DFT results

Within r²SCAN's bands fitted to HSE06's (with spin-orbit coupling), Cd3Te2S (Cmc21) (temperature: 900, bands: hse06, carriers: electrons, doping: 19) is found to have an E$_{g}$ used (HSE06+SOC) of 1.54 eV. Mg$_{2}$SeS (P$\bar{4}$m2) was studied in r²SCAN's bands fitted to HSE06's (with spin-orbit coupling), where its E$_{g}$ used (HSE06+SOC) equals 3.70 eV. Cu$_{2}$Al$_{2}$Te$_{3}$Se (C2) was studied in r²SCAN's bands fitted to HSE06's (with spin-orbit coupling), where its E$_{g}$ used (HSE06+SOC) equals 1.93 eV. Sr$_{2}$SeS (R$\bar{3}$m) was studied in r²SCAN's bands fitted to HSE06's (with spin-orbit coupling), where its E$_{g}$ used (HSE06+SOC) equals 3.07 eV. Within r²SCAN's bands fitted to HSE06's (with spin-orbit coupling), Al$_{2}$BiSb (I$\bar{4}$2d) is found to have an E$_{g}$ used (HSE06+SOC) of 0.86 eV. Within r²SCAN's bands fitted to HSE06's (with spin-orbit coupling), Bi$_{4}$Ga$_{2}$S$_{9}$ (P$\bar{3}$c1) is found to have an E$_{g}$ used (HSE06+SOC) of 0.74 eV. Ba$_{3}$Rh(CN)$_{3}$ (P6$_{3}$/m) was studied in r²SCAN's bands fitted to HSE06's (with spin-orbit coupling), where its E$_{g}$ used (HSE06+SOC) equals 0.97 eV. Within r²SCAN's bands fitted to HSE06's (with spin-orbit coupling), Pb$_{2}$TeSe (R$\bar{3}$m) is found to have an E$_{g}$ used (HSE06+SOC) of 0.21 eV. AgHg$_{2}$AlSe$_{4}$ (I$\bar{4}$2m) was studied in r²SCAN's bands fitted to HSE06's (with spin-orbit coupling), where its E$_{g}$ used (HSE06+SOC) equals 0.93 eV. YVO4 (I41/amd) was studied in r²SCAN's bands fitted to HSE06's (with spin-orbit coupling), where its E$_{g}$ used (HSE06+SOC) equals 4.59 eV. Within r²SCAN's bands fitted to HSE06's (with spin-orbit coupling), Sr$_{3}$TaSb$_{3}$O (Pnma) is found to have an E$_{g}$ used (HSE06+SOC) of 1.29 eV. CuBeGaSe$_{3}$ (Cm) was studied in r²SCAN's bands fitted to HSE06's (with spin-orbit coupling), where its E$_{g}$ used (HSE06+SOC) equals 1.78 eV. MgCdZn$_{2}$Te$_{4}$ (I$\bar{4}$) (temperature: 900, bands: hse06, carriers: electrons, doping: 19) was studied in r²SCAN's bands fitted to HSE06's (with spin-orbit coupling), where its E$_{g}$ used (HSE06+SOC) equals 2.04 eV. Zn$_{4}$Se$_{3}$S (P$\bar{4}$3m) (temperature: 600, bands: hse06, carriers: holes, doping: 19) was studied in r²SCAN's bands fitted to HSE06's (with spin-orbit coupling), where its E$_{g}$ used (HSE06+SOC) equals 2.53 eV. MgZn$_{2}$S$_{3}$ (Cmc2$_{1}$) was studied in r²SCAN's bands fitted to HSE06's (with spin-orbit coupling), where its E$_{g}$ used (HSE06+SOC) equals 3.81 eV. Within r²SCAN's bands fitted to HSE06's (with spin-orbit coupling), strontium gallium sulfide (SrGa$_{2}$S$_{4}$) (Cccm) is found to have an E$_{g}$ used (HSE06+SOC) of 3.86 eV. K$_{2}$PbIn$_{2}$O$_{6}$ (C2/m) was studied in r²SCAN's bands fitted to HSE06's (with spin-orbit coupling), where its E$_{g}$ used (HSE06+SOC) equals 3.11 eV. Within r²SCAN's bands fitted to HSE06's (with spin-orbit coupling), Na2SiS3 (Cmc21) is found to have an E$_{g}$ used (HSE06+SOC) of 4.19 eV. K$_{3}$SbSe$_{3}$ (P2$_{1}$3) was studied in r²SCAN's bands fitted to HSE06's (with spin-orbit coupling), where its E$_{g}$ used (HSE06+SOC) equals 3.00 eV. Within r²SCAN's bands fitted to HSE06's (with spin-orbit coupling), HgCd3S4 (Pmn21) is found to have an E$_{g}$ used (HSE06+SOC) of 1.72 eV. Mg$_{2}$TeSe (R3m) was studied in r²SCAN's bands fitted to HSE06's (with spin-orbit coupling), where its E$_{g}$ used (HSE06+SOC) equals 2.45 eV. Within r²SCAN's bands fitted to HSE06's (with spin-orbit coupling), Cu$_{2}$GaAlTe$_{4}$ (I$\bar{4}$) (temperature: 600, bands: hse06, carriers: electrons, doping: 19) is found to have an E$_{g}$ used (HSE06+SOC) of 1.39 eV. ScInS$_{3}$ (Fddd) (temperature: 600, bands: hse06, carriers: holes, doping: 19) was studied in r²SCAN's bands fitted to HSE06's (with spin-orbit coupling), where its E$_{g}$ used (HSE06+SOC) equals 2.35 eV. cubic Hf3N4 (I-43d) was studied in r²SCAN's bands fitted to HSE06's (with spin-orbit coupling), where its E$_{g}$ used (HSE06+SOC) equals 1.83 eV.